Simulation summary

1. amorphous HfO$_2$ surface bearing 6.7 OH groups per nm², reaction O-H* + ZnEt2 → O-ZnEt* + C2H6 (ZnEt2 = diethylzinc) at a full inhibitor layer of butanethiol (bound by BuSH + OH* → C4H9S* + H2O; 3.3 per nm²), supercell area of 1.19 nm²: r2SCAN+rVV10 (remark: one patch of a glass that a learned potential made) QTAIM charge of the reacting O atom at the transition state -1.30 e, QTAIM charge of the reacting H atom at the transition state 0.49 e, QTAIM charge of the reacting Zn atom at the transition state 0.88 e, QTAIM charge of the reacting C atom at the transition state -0.38 e
2. amorphous SiO2 with 4.1 OH per nm², reaction [C6H5O3P]H* + Ru(EtCp)2 → [C6H5O3P]Ru(EtCp)* + EtCpH (Ru(EtCp)2 = bis(ethylcyclopentadienyl)ruthenium) at a full inhibitor layer of phenylphosphonic acid (bound by PhPO3H2 + OH* → PC6H6O3* + H2O; 3.4 per nm²), less one molecule per cell,, 1.45 nm² cell, gas at 10 Pa: transition-state theory on ωB97M-V//r2SCAN+rVV10 (remark: not checked against measurements; an unconfirmed saddle; one patch of a glass that a learned potential made; the separated products may be too high; the slab has a lower form; with estimated vibrations) log10 of the net rate per site in s⁻¹ at 150 °C, for this reaction in the absence of competing ones -27.3, log10 of the net rate per site in s⁻¹ at 250 °C, for this reaction in the absence of competing ones -22.8, log10 of the net rate per site in s⁻¹ at 350 °C, for this reaction in the absence of competing ones -19.6
3. bare W(110), pentakis(dimethylamido)tantalum adsorbed on a full inhibitor layer of butanethiol (bound by BuSH → C4H9S* + ½ H2; 6.1 per nm²), less one molecule per cell,, 1.48 nm² cell: rev-vdW-DF2//r2SCAN+rVV10 (remark: not checked against measurements; the reference layer relaxed to a lower form) molecular ΔE$_{ads}$ (negative for binding) -0.58 eV
4. bare Cu(111), reaction Ru(PhEt)(Et-chd) → Ru(Et-chd)* + PhEt* (Ru(PhEt)(Et-chd) = (1-ethyl-1,4-cyclohexadiene)(ethylbenzene)ruthenium) at a full inhibitor layer of aniline (bound by aniline → C6H6N* + ½ H2; 5.4 per nm²), 1.48 nm² cell: optB88-vdW//r2SCAN+rVV10 (remark: not checked against measurements; a higher saddle may lie on the way; a surface atom is drawn up, over an unknown barrier; from a constrained structure, not a true saddle) transition-state energy referenced to the reactants at infinite separation 1.70 eV, barrier height measured from the adsorbed state 2.62 eV, TS energy on the inhibited surface relative to that on the uninhibited surface, each at its best site 2.03 eV
5. bare Ru(0001), reaction [C7H7N]H* + Hf(NMe2)4 → [C7H7N]Hf(NMe2)3* + HNMe2 (Hf(NMe2)4 = tetrakis(dimethylamido)hafnium) at a full inhibitor layer of p-toluidine (bound by toluidine → C7H8N* + ½ H2; 1.9 per nm²), 1.57 nm² cell: r2SCAN+rVV10 (remark: not checked against measurements) transition-state energy referenced to the reactants at infinite separation 0.07 eV, barrier height measured from the adsorbed state 0.94 eV, reaction energy before product desorption, relative to the separated reactants -0.57 eV, E(separated products) − E(separated reactants) -0.50 eV
6. pristine (100) surface of TiN, reaction [C7H5O2]* + MoCl5 → Cl* + [C7H5O2]MoCl4* at a full inhibitor layer of benzoic acid (bound by PhCOOH → C7H5O2* + ½ H2; 5.6 per nm²), A = 1.78 nm², P = 10 Pa: transition-state theory on r2SCAN+rVV10 (remark: not checked against measurements; each molecule is taken to wait as the bound ion; from a constrained structure, not a true saddle; its electronic state is in doubt; the adsorbed precursor is ionized, so this holds only at about one per cell; with estimated vibrations) log10 A (s⁻¹), reaction from the adsorbed state, 400 °C 10.8, common logarithm of the forward reaction rate coefficient (per second, from the adsorbed state) at 400 °C -61.5
7. clean c-TaN(100), distorted, reaction MoO2(acac)2 → C10H13MoO6* + H* (by C-H scission, on the surface's metal atoms; MoO2(acac)2 = bis(acetylacetonato)dioxomolybdenum), supercell area of 1.54 nm²: r2SCAN+rVV10 (remark: this method missed its lab check on barriers; a structure isn't fully relaxed; crowded by its periodic images; its electronic state is in doubt; other bonds change too; the ideal slab's distortion is peculiar to this cell) transition-state energy referenced to the reactants at infinite separation -7.63 eV
8. amorphous WO$_3$ with 4.1 × 10¹⁴ OH/cm² (model of W native oxide), reaction Mo(NMe2)4 → Mo(NMe2)3* + NMe2* (Mo(NMe2)4 = tetrakis(dimethylamido)molybdenum), supercell area of 1.46 nm²: HSE06-D3(BJ)//r2SCAN+rVV10 (remark: r2SCAN+rVV10 missed its lab check on barriers; from a constrained structure, not a true saddle; its electronic state is in doubt; one patch of a glass that a learned potential made) barrier height measured from the adsorbed state 0.14 eV, transition-state energy referenced to the reactants at infinite separation -1.16 eV
9. bare Rh(111) surface, tricarbonyl(trimethylenemethane)ruthenium adsorbed, A = 0.99 nm², P = 10 Pa: transition-state theory on rev-vdW-DF2//r2SCAN+rVV10 (remark: this method missed its lab check on desorption; its electronic state is in doubt; r2SCAN+rVV10's magnetism here may be an artefact) log10(θ) at adsorption-desorption equilibrium for the intact molecule, 250 °C, reactions ignored 0.0
10. bare WC(0001), W-terminated, MoO2Cl2 adsorbed, supercell area of 0.88 nm²: transition-state theory on rev-vdW-DF2//r2SCAN+rVV10 (remark: not checked against measurements; a bond of the adsorbed molecule is much longer than in the gas; a lower, reacted state exists; a structure isn't fully relaxed) activation energy of non-dissociative desorption at 250 °C (Arrhenius) 3.97 eV, log10(k$_{des}$/s⁻¹) for molecular desorption at 150 °C -29.1, log10(k$_{des}$/s⁻¹) for molecular desorption at 250 °C -20.1, log10(k$_{des}$/s⁻¹) for molecular desorption at 350 °C -13.9, log10(k$_{des}$/s⁻¹) for molecular desorption at 450 °C -9.5
11. wurtzite CoO(0001) with 5.7 bridging OH per nm² (a model of native cobalt oxide), reaction O-[C6H11]* + Hf(NMe2)4 → O-Hf(NMe2)3* + [C6H11]NMe2* (Hf(NMe2)4 = tetrakis(dimethylamido)hafnium) at a full inhibitor layer of 3-hexyne (bound by hexyne + H* → C6H11*; 2.8 per nm²), less one molecule per cell,, supercell area of 1.40 nm²: rev-vdW-DF2//r2SCAN+rVV10 (remark: not checked against measurements; this method nearly closes the oxide's gap) reaction energy before product desorption, relative to the separated reactants -0.42 eV
12. adsorbate-free C54-TiSi$_2$(001) with respect to amorphous SiO$_2$ with 4.1 surface OH groups/nm², initial uptake of (2,4-dimethylpentadienyl)(ethylcyclopentadienyl)ruthenium with no inhibitor, partial pressure of the precursor: 10 Pa: transition-state theory on rev-vdW-DF2//r2SCAN+rVV10 (no better than guessing on published processes) (remark: this method missed its lab check on sticking probabilities; first steps on ideal surfaces, not a film's selectivity; one patch of a glass that a learned potential made; the limits are for a further step that takes 1 s or no time; the slab has a lower form; this approach missed its lab check on selectivity; uptake on SiO2 is rough; uptake on TiSi2(001) may be too high) lower limit of log10 of the uptake rate on TiSi$_2$(001) over that on SiO$_2$ at 150 °C 0.1, upper bound on log10(r_TiSi$_2$(001)/r_SiO$_2$) at 150 °C 9.6